Calculated properties

MgTiIr2 [Fm-3m] by r²SCAN (remark: without LO-TO splitting) -> highest optical phonon frequency at Γ 352 1/cm
Al2TeS4 [C2/m, #12] by rVV10 (remark: without LO-TO splitting) -> highest optical phonon frequency at Γ 513 1/cm
Ca3GeS4 [Pmm2] by PBEsol (remark: without LO-TO splitting) -> highest optical phonon frequency at Γ 284 1/cm
NbPt [P4/mmm, #123] by HSE06 (remark: without LO-TO splitting) -> highest optical phonon frequency at Γ 192 1/cm
Ba2OTe [P4/nmm, #129], [001]–[100] shear strain: +4.5% by PBEsol (remark: without LO-TO splitting) -> highest optical phonon frequency at Γ 378 1/cm
Mn2CoZn [P4mm] by PET-OMat-S (machine-learned potential) (remark: without LO-TO splitting) -> highest optical phonon frequency at Γ 242 1/cm
ordered In0.5Al0.5P0.5As0.5 [Pmm2, #25], uniaxially strained by +1.5% along [001], zero transverse strain by r²SCAN (remark: without LO-TO splitting) -> highest optical phonon frequency at Γ 409 1/cm
Cs2Li4BiSb [Pmm2, #25] by HSEsol+SOC (remark: without LO-TO splitting) -> highest optical phonon frequency at Γ 394 1/cm
Ag2CuSnS4 [I-4, #82] by SevenNet-l3i5 (machine-learned potential) (remark: without LO-TO splitting) -> highest optical phonon frequency at Γ 304 1/cm
Sc8In [I4/mmm] by PET-OMat-S (machine-learned potential) (remark: without LO-TO splitting) -> highest optical phonon frequency at Γ 203 1/cm
ordered Hf0.5Ti0.5SeTe [P-3m1, #164] by BEEF-vdW (remark: without LO-TO splitting) -> highest optical phonon frequency at Γ 254 1/cm
FeB-type MnB [Pnma] by HSE06 (remark: doubtful; without LO-TO splitting) -> highest optical phonon frequency at Γ 816 1/cm